According to rev-vdW-DF2, 1,2,4-triazole adsorbed on bare θ-TaN(0001), ending in Ta (adsorbed as the whole molecule, 1.12 per square nanometre) (remark: the same calculation in r2SCAN+rVV10 missed its lab check; the surface is metastable, as it has a lower form) has an adsorbate binding energy E_b (more negative = stronger binding) of -2.96 eV. According to r2SCAN, R3m-structured InGaZnO4 with 7.7×10²⁰ W atoms per cubic centimeter in place of 6.25% of its In atoms (crystal with Ga and Zn in separate layers, periodic array of neutral dopants, at the undoped r2SCAN lattice, site symmetry 3m, no spin-orbit coupling) (remark: not checked against measurements; dopant states pin the Fermi level, so the carrier count is an estimate) has a scattering potential of the dopant for conduction electrons (product of cell volume and r.m.s. matrix element, wave vector change 0.60 Å⁻¹, 1.09 eV from the band edge) of 44 eV Å³. At the harmonic transition-state theory on rev-vdW-DF2 level, the reaction Ti(CH3CH(CH2)CH3)F3* → TiF3* + CH3CH(CH2)CH3* on Al-terminated γ-TiAl(110) (remark: this method missed its lab check on barriers) shows a decadic logarithm of the forward rate coefficient in s⁻¹ at 200 °C of 4.0, a decadic logarithm of the forward rate coefficient in s⁻¹ at 300 °C of 5.7, a decadic logarithm of the forward rate coefficient in s⁻¹ at 400 °C of 7.0 and a log10 of the backward rate constant in site⁻¹ s⁻¹ at 300 °C and unit coverages of 10.1. According to r2SCAN+rVV10, the reaction Ru(CO)3(tmm·H)* + H2 → Ru(CO)2(tmm·H)(H2)* + CO on O-Ru(CO)3(tmm·H)* on amorphous Ta2O5 (4.7 OH nm⁻²) formed by chemisorption of Ru(tmm)(CO)3 at a surface O-H site (1.27 nm² surface unit cell) (remark: not checked against measurements; one patch of a glass that a learned potential made; the slab has a lower form) has a reaction energy from the separated reactants to the adsorbed products of 0.76 eV, a reaction energy including product desorption, relative to the separated reactants of 1.05 eV and a reaction energy for desorption of the gaseous product of 0.28 eV. At the r2SCAN level, an O atom (bonded to 1 In, 1 Ga and 2 Zn; 3.29 Å from the defect) at an O vacancy holding one H (charge +1; as H on metal; the missing O was bonded to 1 In, 2 Ga and 1 Zn; nearest metals Ga at 1.9 Å, Ga at 2.2 Å, In at 2.3 Å, Zn at 2.5 Å and Ga at 3.0 Å) in low-density non-crystalline InGaZnO4 (mass density 4.75 g/cm³) (remark: not checked against measurements; a learned potential made the glass; without the cell's charged background, about 0.2 eV higher per unit of positive charge; with the core hole its sign may differ) shows an initial-state contribution to the O 1s binding energy shift from the average over O atoms in the defect-free film of 0.55 eV and a change in the atom's initial-state O 1s binding energy on introducing the defect of 0.06 eV. At the LDA level, w-AlN:Nd with Nd at 8.33% of cation sites (0 GPa, Al44Nd4N48 quasirandom supercell, single configuration, one polar domain) (remark: not checked against measurements) shows a piezoelectric coefficient e33 of 1.69 C m⁻², a piezoelectric coefficient e31 of -0.67 C m⁻², a piezoelectric coefficient e15 of -0.43 C m⁻² and an e31,f of -1.28 C m⁻². At the ωB97M-V//ωB97X-D3(BJ) level, the gas-phase dissociation FeF(CO)⁺ → FeF⁺ + CO (remark: not checked against measurements) shows a fragmentation energy at 0 K of 1.48 eV. According to LAK, LaSn in No. 63 (r2SCAN-optimized geometry with lattice parameters c < a < b) has a ρλ along the a axis at constant λ of 89.2 ×10⁻¹⁶ Ω m², a ρ₀λ product along b (constant mean free path approximation) of 39.0 ×10⁻¹⁶ Ω m², a product of bulk resistivity and electron mean free path for current along c, with constant mean free path of 11.0 ×10⁻¹⁶ Ω m² and a ρλ product (constant mean free path, from the direction-averaged conductivity) of 23.5 ×10⁻¹⁶ Ω m². According to LAK on r2SCAN geometries, a Zn atom (neighbours O at 1.94, 1.95 and 2.02 Å; nearest metal Zn at 2.76 Å; 1.75 Å from the defect) at an O vacancy (charge +1; the missing O was bonded to 4 Zn; nearest metals Zn at 1.8 Å, Zn at 1.9 Å, Zn at 2.4 Å, Zn at 3.0 Å and Zn at 3.1 Å) in a-GaZnO (Ga:Zn = 1:5) (remark: a learned potential made the glass; this form is never the stable one in HSE06) has a s contribution to the local spin moment in the PAW sphere of 0.049 electrons, a p-projected spin density integrated over the atomic PAW sphere of 0.052 electrons and a local d spin magnetization in the PAW sphere of 0.008 electrons. At the TASK on r2SCAN geometries level, 3C-SiC (F-43m) with Te on 3.12% of the C sites (1.5×10²¹ cm⁻³) (periodic array of neutral dopants, at the undoped r2SCAN lattice, no spin-orbit coupling) (remark: the same calculation in HSE06 missed its lab check) shows a theoretical shift in band-gap energy when the undoped host is given as many electrons, balanced by a uniform positive background charge of -0.087 eV, a m*_e,opt of the undoped host at matched carrier density with jellium compensation of 0.382 mₑ and an unscreened ω_p of the jellium-compensated pristine host at equal electron concentration of 3.30 eV. At the PBE0-D3(BJ)//ωB97X-D3(BJ) level, the gas-phase ion-pair formation e⁻ + GaMe(NHtBu) → Ga(NHtBu)⁺ + CH3⁻ + e⁻ (remark: not checked against measurements) shows a thermochemical onset at 0 K of 8.77 eV. According to r2SCAN+rVV10, the band of the Si-O stretch of OH bonded to Hf and Si (one mode per cell) at the reacting site after the step O-H* + HfCl4 → O-HfCl3* + HCl on Si(100)-(2×1), with one OH and one H on each dimer, and every OH on the same side of the row (1.2 nm² cell) (remark: not checked against measurements; this method's intensities are noisy on Si and Ge, and weak ones by twofold or more; the product may have lower forms) has an infrared intensity per cell for polarization perpendicular to the surface of 38 km/mol. At the r2SCAN+rVV10 level, anatase TiO2 with 2 Sc for Ti and 1 O vacancy in 12 formula units (lowest arrangement found, stress-free, space group P1) (remark: not checked against measurements) shows a smallest unit cell dimension of 3.767 angstrom, a second-longest unit-cell edge of 3.855 angstrom, a length of the longest unit-cell vector of 9.811 angstrom, a cell volume per formula unit of 35.62 Å^3 and a largest displacement magnitude u_max from ideal positions of 0.71 angstrom. At the r2SCAN level, polar orthorhombic (Pca21) ZrO2 with Cd on 3.12% of the cation sites and compensating vacancies on 1.56% of the O sites (stress-free, one quasi-random Zr31CdO63 cell) (remark: not checked against measurements) shows a B_H of 201 GPa and an arithmetic mean of the Voigt and Reuss shear moduli of 99 GPa. According to r2SCAN, C interstitial at the coincidence-site-lattice interface between RuAl(110) and Ti-terminated TiN(111) (most energetically favourable site, 1 impurity atom per 1.64 nm², cell matching 13:21, misorientation 11.3°, strain on TiN 1.7%/-1.2%) (remark: an idealized interface, with no sites tried inside the TiN) has a d_min(C-Ru) at the C solute of 1.96 angstrom, a d_min(C-Al) at the C solute of 1.98 angstrom, a d_min(C-Ti) at the C solute of 2.05 angstrom, a QTAIM charge of the C solute of -1.80 e and a V_Voronoi of the C solute of 8.6 Å^3. At the RPBE//rev-vdW-DF2 level, the reaction CH2CNH* → CH2CN* + H* on Si-terminated NiSi2(111) (remark: not checked against measurements) shows a ΔE_rxn (species adsorbed separately) of 0.18 eV. At the ωB97M-V without VV10//ωB97X-D3(BJ) level, gaseous Ge(GeH3)Cl3 (name: trichloro(germyl)germane) (remark: not checked against measurements) shows a mean static electronic polarizability ⟨α⟩ of 15.9 Å^3. At the RPBE//rev-vdW-DF2 level, *AlHI → *AlI + *H on the Al/Ir-terminated IrAl(110) facet (remark: this method puts whole depositions too far uphill; a bond is so stretched that an adsorbate may be little more than its pieces) shows a ΔE_rxn (species adsorbed separately) of -0.13 eV. At the PBE0-D3(BJ) level, gaseous BF3(thf) (thf: tetrahydrofuran) shows a shortest B-F bond in the coordination sphere of the central atom of 1.357 angstrom, a r_max(B–F), central atom to ligand of 1.369 angstrom, a r(B-O) between the central atom and the ligand of 1.640 angstrom, a q(B) of the central atom, IAO of 0.92 e and an atoms-in-molecules (AIM) charge of the central B atom of 2.47 e. At the PBEsol on r2SCAN geometries level, a PKA on the N sublattice of Si3N4 (silicon nitride) (β-Si3N4 structure, PKA off the threefold axes with 3 Si neighbors, 182-atom supercell, 0 K, recoil away from one neighbor at ~3° to that bond axis, 54° from the direction to a bonded neighbor, 93° from the c axis, impact parameter 0.2 Å with the N atom 4.2 Å ahead, single trajectory, PKA energy 20.6 eV) (remark: not checked against measurements) shows a stored energy E_stored of the displacement damage after structural relaxation of 9.52 eV. According to scalar-relativistic Hartree-Fock, a pair of neutral Sc atoms in vacuum (state: lowest found, energy reference: free atoms) (remark: not checked against measurements) has an interatomic potential energy U(r) at r = 1.1 Å of 58.08 eV, an interatomic potential energy U(r) at r = 1.2 Å of 40.40 eV, an interatomic potential energy U(r) at r = 1.3 Å of 28.04 eV, an interatomic potential energy U(r) at r = 1.4 Å of 19.60 eV, an interatomic potential energy U(r) at r = 1.5 Å of 13.87 eV and an interatomic potential energy U(r) at r = 1.6 Å of 10.07 eV. According to CCSD(T)//ωB97X-D3(BJ), the gas-phase dissociative electron attachment e⁻ + O2 → O⁻ + O (parent molecule: oxygen) (remark: not checked against measurements) has a thermochemical onset at 0 K of 3.61 eV. At the LDA level, tetragonal (P42/nmc) Hf0.5Zr0.5O2 with La on 3.12% of the cation sites, Al on 3.12% of the cation sites and compensating vacancies on 1.56% of the O sites (stress-free, one quasi-random Hf15Zr15LaAlO63 cell) (remark: not checked against measurements; the tetragonal cell is distorted, and is tetragonal only on average) shows a shortest edge length of the pseudo-cubic unit cell of 5.040 angstrom, an intermediate pseudocubic lattice parameter of 5.055 angstrom and a max(a_pc, b_pc, c_pc) of 5.072 angstrom. According to optB88-vdW//rev-vdW-DF2, the Langmuir–Hinshelwood step WO2Cl2* + AlH3* → AlH3Cl* + WO2Cl* on W(110) (remark: the same calculation in rev-vdW-DF2 missed its lab check; a pose with a barely broken bond is lower) has an E_a relative to separately adsorbed reactants of 1.11 eV. At the ωB97M-V//ωB97X-D3(BJ) level, the gas-phase dissociation CF3C≡CF → CF3CC + F (parent molecule: tetrafluoropropyne) (remark: not checked against measurements) shows an energy required to break the bond at T = 0 K of 5.82 eV. According to r2SCAN, R3m-structured InGaZnO4 with 7.7×10²⁰ Sb atoms per cubic centimeter in place of 6.25% of its Zn atoms (Ga/Zn layer-ordered crystal, periodic neutral dopants on C_s sites, pristine r2SCAN cell, no SOC) (remark: not checked against measurements; the Fermi level is uncertain) has a penetration of the Fermi level into the conduction band of 0.674 eV. According to r2SCAN-D4//ωB97X-D3(BJ), the gas-phase dissociation PH2(OiPr) → PH2 + OiPr (remark: not checked against measurements) has an energy required to break the bond at T = 0 K of 3.11 eV. According to r2SCAN, F interstitial in 5:1:3 (In:Ga:Zn) amorphous In-Ga-Zn oxide (site of a twofold-coordinated fluoride anion at charge -1, F–In and F–Zn distances of 2.12 and 2.12 Å respectively, Fermi energy at the conduction band edge, with respect to ½F2) (remark: a learned potential made the glass; not checked against measurements; one site in one model) has a formation energy at charge -1 of -3.57 eV. According to rev-vdW-DF2//r2SCAN+rVV10, bis(ethylcyclopentadienyl)ruthenium adsorbed on a full inhibitor layer of CF3COOH (bound by CF3COOH → C2O2F3* + ½ H2; 6.3 per nm²), less one molecule per cell, on Ru (0001), bare (1.57 nm² surface unit cell) (remark: not checked against measurements; the inhibitors move aside, over an unknown barrier) has an energy of molecular adsorption, with negative values meaning bound of -0.84 eV. At the r2SCAN+rVV10 level, polar orthorhombic (Pca21) Hf0.5Zr0.5O2 with Nd on 18.8% of the cation sites and compensating vacancies on 4.69% of the O sites (stress-free, one quasi-random Hf13Zr13Nd6O61 cell) (remark: not checked against measurements; the polar phase is strongly distorted) shows a B_H of 193 GPa and an arithmetic mean of the Voigt and Reuss shear moduli of 84 GPa. At the a collision-limit estimate on PBE0-D3(BJ) with Lindemann falloff level, the gas-phase reaction Al(CH3CH(CH3)O)(C2H5)2 → Al(CH3CH(CH3)O)(C2H5) + C2H5 (remark: not checked against measurements) shows an upper-limit log10 k (k in s⁻¹) at 300 °C with 100 Pa of N2 as bath gas of -7.3. At the LAK ΔSCF on r2SCAN geometries level, an O atom (of a hydroxyl; neighbours In at 2.07 Å (which has 6 O), In at 2.21 Å (4 O), In at 2.54 Å (7 O); H at 0.973 Å; 0.97 Å from the defect) at interstitial H (charge -1; as a hydroxyl; nearest metals In at 2.4 Å, In at 2.5 Å, In at 2.8 Å, In at 2.9 Å and In at 2.9 Å) in amorphous indium gallium zinc oxide with an atomic ratio of In:Ga:Zn = 4:1:1 (remark: a learned potential made the glass; it may ionize in a larger cell; metals trap two of the electrons, and in HSE06 such forms are almost never as stable as charge +1; includes a lasting rearrangement of the glass; without the cell's charged background, about 0.2 eV higher per unit of positive charge) shows a core-electron binding energy shift ΔCEBE of O 1s from the O mean in the defect-free film of 1.71 eV.